Relaxed structures from a DFT study of SiHCl3 adsorbed on Si-terminated MnP-type RhSi(011) (axes b < a < c) precovered with 10.1 F per nm²

They can include metastable forms and reference structures, such as a clean host or a free molecule. Learned potentials proposed many of the starting structures, and made any amorphous part.

A slab (Cl3F16HRh48Si49), relaxed in rev-vdW-DF2 with the first 48 atoms held:
117
Lattice="13.2151 0 0 -5.5688 11.9845 0 0 0 25" pbc="T T F"
Si 12.645 1.027 6
Si 5.431 1.414 6
Si 7.949 4.023 6
Si 0.735 4.41 6
Si 3.253 7.019 6
Si 9.255 7.406 6
Si -1.443 10.016 6
Si 4.559 10.403 6
Rh 10.353 0.718 6.726
Rh 1.421 2.201 6.726
Rh 5.657 3.714 6.726
Rh 9.94 5.197 6.726
Rh 0.961 6.71 6.726
Rh 5.244 8.194 6.726
Rh -3.735 9.707 6.726
Rh 0.548 11.19 6.726
Rh 3.475 0.243 6.992
Rh 7.711 1.756 6.992
Rh -1.221 3.239 6.992
Rh 3.015 4.752 6.992
Rh 7.298 6.235 6.992
Rh -1.681 7.748 6.992
Rh 2.602 9.231 6.992
Rh 6.838 10.744 6.992
Si 3.701 2.543 7.718
Si 9.702 2.93 7.718
Si -0.995 5.539 7.718
Si 5.006 5.926 7.718
Si 7.524 8.535 7.718
Si 0.31 8.922 7.718
Si 2.828 11.531 7.718
Si -4.386 11.918 7.718
Si 0.161 2.173 8.795
Si 6.162 2.559 8.795
Si 8.68 5.169 8.795
Si 1.466 5.556 8.795
Si 3.984 8.165 8.795
Si -3.23 8.552 8.795
Si -0.712 11.161 8.795
Si 5.289 11.548 8.795
Rh 6.848 0.35 9.521
Rh 11.084 1.863 9.521
Rh 2.152 3.346 9.521
Rh 6.388 4.859 9.521
Rh -2.544 6.343 9.521
Rh 1.692 7.856 9.521
Rh 5.975 9.339 9.521
Rh -3.004 10.852 9.521
Rh 4.217 1.377 9.731
Rh 3.729 5.907 9.75
Rh 8.068 7.407 9.743
Rh -0.967 8.896 9.737
Rh 3.359 10.373 9.737
Rh 8.449 2.933 9.765
Rh -0.482 4.372 9.752
Rh 7.59 11.948 9.797
Si 5.744 7.079 10.448
Si 9.128 0.708 10.489
Si 1.965 1.118 10.486
Si 4.413 3.704 10.494
Si 10.449 4.097 10.514
Si -0.265 6.694 10.492
Si 8.231 9.723 10.521
Si 1.075 10.064 10.481
Si 5.534 0.488 11.61
Si 11.682 0.75 11.644
Si 0.869 3.438 11.634
Si 9.445 6.346 11.648
Si -2.428 9.727 11.607
Si 6.905 3.714 11.656
Si 2.235 6.749 11.673
Si 4.723 9.473 11.697
Rh 3.27 0.022 12.133
Rh 11.779 3.047 12.139
Rh 7.096 6.121 12.133
Rh 7.637 1.454 12.203
Rh 2.389 9.047 12.184
Rh 6.765 10.426 12.248
Rh 2.945 4.507 12.266
Rh -1.744 7.497 12.262
Rh 0.715 1.195 12.376
Rh 9.088 4.038 12.416
Rh 4.517 7.152 12.425
Rh -0.163 10.168 12.416
Rh 4.997 2.71 12.466
Rh 0.33 5.716 12.472
Rh 8.839 8.587 12.475
Rh 4.191 11.759 12.481
Si 5.2 4.999 13.273
Si 0.436 8.01 13.307
Si 6.571 8.174 13.278
Si 9.481 1.866 13.735
Si 1.307 11.652 13.673
F 11.026 2.375 14.206
Si -4.12 10.108 14.242
F 1.37 2.24 14.338
Si 2.591 3.378 14.283
Si -2.075 6.278 14.253
F -2.78 11.087 14.256
F 9.859 5.226 14.354
F -5.228 11.302 14.441
F 2.434 10.839 14.538
F -0.899 5.211 14.652
F 3.794 2.411 14.794
F 5.969 0.259 14.867
F 5.401 4.954 14.872
F 0.523 7.967 14.918
F 6.57 8.195 14.893
F 8.881 1.804 15.227
Cl 3.549 7.867 15.317
F 2.228 4.298 15.534
F -2.278 7.152 15.567
F -4.051 9.414 15.668
Cl 5.2 10.828 15.74
Si 4.094 9.357 16.657
H 2.856 9.936 17.207
Cl 5.223 8.505 18.115

A slab (Cl3F16HRh48Si49), relaxed in rev-vdW-DF2 with the first 48 atoms held:
117
Lattice="13.2151 0 0 -5.5688 11.9845 0 0 0 25" pbc="T T F"
Si 12.645 1.027 6
Si 5.431 1.414 6
Si 7.949 4.023 6
Si 0.735 4.41 6
Si 3.253 7.019 6
Si 9.255 7.406 6
Si -1.443 10.016 6
Si 4.559 10.403 6
Rh 10.353 0.718 6.726
Rh 1.421 2.201 6.726
Rh 5.657 3.714 6.726
Rh 9.94 5.197 6.726
Rh 0.961 6.71 6.726
Rh 5.244 8.194 6.726
Rh -3.735 9.707 6.726
Rh 0.548 11.19 6.726
Rh 3.475 0.243 6.992
Rh 7.711 1.756 6.992
Rh -1.221 3.239 6.992
Rh 3.015 4.752 6.992
Rh 7.298 6.235 6.992
Rh -1.681 7.748 6.992
Rh 2.602 9.231 6.992
Rh 6.838 10.744 6.992
Si 3.701 2.543 7.718
Si 9.702 2.93 7.718
Si -0.995 5.539 7.718
Si 5.006 5.926 7.718
Si 7.524 8.535 7.718
Si 0.31 8.922 7.718
Si 2.828 11.531 7.718
Si -4.386 11.918 7.718
Si 0.161 2.173 8.795
Si 6.162 2.559 8.795
Si 8.68 5.169 8.795
Si 1.466 5.556 8.795
Si 3.984 8.165 8.795
Si -3.23 8.552 8.795
Si -0.712 11.161 8.795
Si 5.289 11.548 8.795
Rh 6.848 0.35 9.521
Rh 11.084 1.863 9.521
Rh 2.152 3.346 9.521
Rh 6.388 4.859 9.521
Rh -2.544 6.343 9.521
Rh 1.692 7.856 9.521
Rh 5.975 9.339 9.521
Rh -3.004 10.852 9.521
Rh 4.217 1.377 9.732
Rh 8.068 7.407 9.743
Rh -0.967 8.896 9.737
Rh 3.359 10.373 9.737
Rh 8.449 2.934 9.765
Rh -0.482 4.372 9.752
Rh 3.729 5.907 9.751
Rh 7.589 11.948 9.796
Si 5.743 7.08 10.448
Si 9.127 0.708 10.487
Si 1.965 1.118 10.485
Si 4.413 3.704 10.495
Si 10.449 4.097 10.514
Si -0.266 6.694 10.492
Si 8.231 9.723 10.521
Si 1.075 10.064 10.481
Si 5.534 0.488 11.611
Si 11.681 0.75 11.644
Si 0.869 3.439 11.634
Si 9.445 6.345 11.648
Si -2.428 9.726 11.608
Si 6.906 3.714 11.655
Si 2.235 6.747 11.672
Si 4.724 9.472 11.696
Rh 3.269 0.022 12.133
Rh 11.78 3.047 12.138
Rh 7.096 6.12 12.133
Rh 7.638 1.453 12.203
Rh 2.388 9.045 12.184
Rh 6.765 10.427 12.249
Rh 2.945 4.505 12.267
Rh -1.745 7.496 12.262
Rh 0.715 1.194 12.373
Rh 9.088 4.037 12.416
Rh 4.517 7.152 12.426
Rh -0.162 10.167 12.416
Rh 4.997 2.71 12.466
Rh 0.33 5.717 12.472
Rh 8.838 8.586 12.475
Rh 4.19 11.758 12.478
Si 5.201 4.998 13.274
Si 0.434 8.01 13.307
Si 6.571 8.174 13.277
Si 9.483 1.862 13.734
Si 1.313 11.648 13.671
F 11.027 2.375 14.205
Si -4.128 10.106 14.244
F 1.373 2.232 14.334
Si 2.593 3.373 14.282
Si -2.075 6.276 14.252
F -2.796 11.097 14.253
F 9.858 5.224 14.353
F 2.446 10.835 14.529
F 7.968 11.287 14.454
F -0.899 5.209 14.65
F 3.797 2.405 14.793
F 5.98 0.25 14.871
F 5.403 4.951 14.873
F 0.518 7.972 14.918
F 6.569 8.197 14.892
F 8.885 1.794 15.226
Cl 3.543 7.845 15.285
F 2.227 4.289 15.535
F -2.278 7.148 15.567
F -4.044 9.407 15.667
Cl 5.19 10.796 15.799
Si 4.072 9.308 16.665
H 2.823 9.872 17.206
Cl 5.172 8.414 18.119

A slab (Cl3F16HRh48Si49), relaxed in rev-vdW-DF2 with the first 48 atoms held:
117
Lattice="13.2151 0 0 -5.5688 11.9845 0 0 0 25" pbc="T T F"
Si 12.645 1.027 6
Si 5.431 1.414 6
Si 7.949 4.023 6
Si 0.735 4.41 6
Si 3.253 7.019 6
Si 9.255 7.406 6
Si -1.443 10.016 6
Si 4.559 10.403 6
Rh 10.353 0.718 6.726
Rh 1.421 2.201 6.726
Rh 5.657 3.714 6.726
Rh 9.94 5.197 6.726
Rh 0.961 6.71 6.726
Rh 5.244 8.194 6.726
Rh -3.735 9.707 6.726
Rh 0.548 11.19 6.726
Rh 3.475 0.243 6.992
Rh 7.711 1.756 6.992
Rh -1.221 3.239 6.992
Rh 3.015 4.752 6.992
Rh 7.298 6.235 6.992
Rh -1.681 7.748 6.992
Rh 2.602 9.231 6.992
Rh 6.838 10.744 6.992
Si 3.701 2.543 7.718
Si 9.702 2.93 7.718
Si -0.995 5.539 7.718
Si 5.006 5.926 7.718
Si 7.524 8.535 7.718
Si 0.31 8.922 7.718
Si 2.828 11.531 7.718
Si -4.386 11.918 7.718
Si 0.161 2.173 8.795
Si 6.162 2.559 8.795
Si 8.68 5.169 8.795
Si 1.466 5.556 8.795
Si 3.984 8.165 8.795
Si -3.23 8.552 8.795
Si -0.712 11.161 8.795
Si 5.289 11.548 8.795
Rh 6.848 0.35 9.521
Rh 11.084 1.863 9.521
Rh 2.152 3.346 9.521
Rh 6.388 4.859 9.521
Rh -2.544 6.343 9.521
Rh 1.692 7.856 9.521
Rh 5.975 9.339 9.521
Rh -3.004 10.852 9.521
Rh 4.218 1.376 9.726
Rh -0.484 4.372 9.742
Rh 3.724 5.899 9.731
Rh 8.056 7.387 9.713
Rh -0.97 8.905 9.741
Rh 3.358 10.377 9.739
Rh 8.449 2.937 9.77
Rh 7.582 11.932 9.782
Si 5.746 7.077 10.424
Si 9.13 0.707 10.496
Si 1.961 1.106 10.459
Si 4.415 3.7 10.491
Si 10.448 4.098 10.504
Si -0.272 6.698 10.487
Si 8.28 9.697 10.52
Si 1.062 10.071 10.486
Si 5.517 0.482 11.629
Si 11.665 0.729 11.64
Si 0.855 3.455 11.623
Si 9.439 6.359 11.644
Si 6.898 3.716 11.656
Si 2.214 6.747 11.669
Si 4.726 9.486 11.713
Si -2.453 9.732 11.673
Rh 3.248 0.038 12.138
Rh 11.763 3.041 12.123
Rh 7.067 6.119 12.136
Rh 7.635 1.451 12.2
Rh 2.937 4.513 12.246
Rh 2.387 9.046 12.166
Rh 0.677 1.199 12.33
Rh -1.731 7.503 12.264
Rh 6.876 10.444 12.268
Rh 9.084 4.056 12.405
Rh 4.489 7.148 12.361
Rh 8.829 8.494 12.432
Rh -0.164 10.17 12.438
Rh 4.994 2.718 12.471
Rh 0.314 5.704 12.463
Rh 4.188 11.752 12.498
Si 5.155 5.021 13.265
Si 0.462 8.003 13.301
Si 6.509 8.216 13.253
Si 9.484 1.871 13.739
Si 1.338 11.636 13.679
F -3.596 11.508 14.122
F 11.024 2.398 14.19
F 1.275 2.345 14.325
Si 2.554 3.4 14.27
F 9.84 5.25 14.335
Si -2.111 6.329 14.265
Si 8.109 10.81 14.266
F 2.562 10.861 14.455
F 3.724 2.362 14.725
F -0.927 5.296 14.705
F 6.288 8.172 14.846
F 6.055 0.215 14.918
F 5.355 4.989 14.861
F 0.648 7.896 14.897
F 8.885 1.816 15.226
H 3.429 8.402 15.232
F 8.502 9.6 15.241
F 7.362 11.886 15.186
F 2.284 4.33 15.533
F -2.384 7.235 15.543
Si 3.666 8.807 16.642
Cl 4.9 10.441 16.669
Cl 1.899 9.304 17.531
Cl 4.527 7.25 17.634

A slab (F16Rh48Si48), relaxed in rev-vdW-DF2 with the first 48 atoms held:
112
Lattice="13.2151 0 0 -5.5688 11.9845 0 0 0 25" pbc="T T F"
Si 12.645 1.027 6
Si 5.431 1.414 6
Si 7.949 4.023 6
Si 0.735 4.41 6
Si 3.253 7.019 6
Si 9.255 7.406 6
Si -1.443 10.016 6
Si 4.559 10.403 6
Rh 10.353 0.718 6.726
Rh 1.421 2.201 6.726
Rh 5.657 3.714 6.726
Rh 9.94 5.197 6.726
Rh 0.961 6.71 6.726
Rh 5.244 8.194 6.726
Rh -3.735 9.707 6.726
Rh 0.548 11.19 6.726
Rh 3.475 0.243 6.992
Rh 7.711 1.756 6.992
Rh -1.221 3.239 6.992
Rh 3.015 4.752 6.992
Rh 7.298 6.235 6.992
Rh -1.681 7.748 6.992
Rh 2.602 9.231 6.992
Rh 6.838 10.744 6.992
Si 3.701 2.543 7.718
Si 9.702 2.93 7.718
Si -0.995 5.539 7.718
Si 5.006 5.926 7.718
Si 7.524 8.535 7.718
Si 0.31 8.922 7.718
Si 2.828 11.531 7.718
Si -4.386 11.918 7.718
Si 0.161 2.173 8.795
Si 6.162 2.559 8.795
Si 8.68 5.169 8.795
Si 1.466 5.556 8.795
Si 3.984 8.165 8.795
Si -3.23 8.552 8.795
Si -0.712 11.161 8.795
Si 5.289 11.548 8.795
Rh 6.848 0.35 9.521
Rh 11.084 1.863 9.521
Rh 2.152 3.346 9.521
Rh 6.388 4.859 9.521
Rh -2.544 6.343 9.521
Rh 1.692 7.856 9.521
Rh 5.975 9.339 9.521
Rh -3.004 10.852 9.521
Rh 4.222 1.377 9.738
Rh -0.484 4.372 9.75
Rh 3.725 5.899 9.738
Rh 8.071 7.405 9.742
Rh -0.971 8.897 9.741
Rh 3.359 10.373 9.728
Rh 8.449 2.938 9.761
Rh 7.588 11.947 9.789
Si 5.755 7.073 10.429
Si 9.123 0.711 10.477
Si 1.971 1.111 10.48
Si 4.417 3.702 10.493
Si 10.445 4.102 10.518
Si -0.272 6.697 10.494
Si 8.238 9.721 10.521
Si 1.066 10.069 10.475
Si 5.54 0.476 11.637
Si 11.673 0.751 11.636
Si 0.862 3.437 11.629
Si -2.438 9.719 11.629
Si 6.909 3.724 11.662
Si 9.447 6.355 11.663
Si 2.22 6.738 11.668
Si 4.718 9.469 11.699
Rh 3.267 0.014 12.139
Rh 11.776 3.044 12.136
Rh 7.086 6.131 12.148
Rh 7.645 1.456 12.198
Rh 2.393 9.044 12.154
Rh 6.763 10.442 12.23
Rh 2.941 4.496 12.257
Rh -1.737 7.501 12.282
Rh 0.709 1.186 12.359
Rh 9.089 4.044 12.423
Rh 4.494 7.132 12.369
Rh -0.149 10.153 12.429
Rh 5.003 2.712 12.465
Rh 0.318 5.705 12.467
Rh 8.803 8.581 12.488
Rh 4.183 11.756 12.464
Si 5.18 5.01 13.269
Si 0.491 7.997 13.311
Si 6.498 8.201 13.273
Si 9.496 1.859 13.73
Si 1.42 11.575 13.655
F 11.036 2.38 14.198
F -2.914 11.143 14.247
F 1.384 2.195 14.311
Si 2.6 3.342 14.267
Si -2.052 6.269 14.266
Si -4.2 10.094 14.266
F 9.866 5.241 14.373
F 2.617 10.8 14.474
F 7.837 11.197 14.529
F -0.887 5.176 14.63
F 3.81 2.372 14.762
F 6.111 0.161 14.878
F 5.362 4.986 14.869
F 0.708 7.912 14.904
F 6.292 8.372 14.863
F 8.901 1.777 15.219
F 2.232 4.244 15.525
F -2.205 7.138 15.587
F -4.034 9.358 15.662
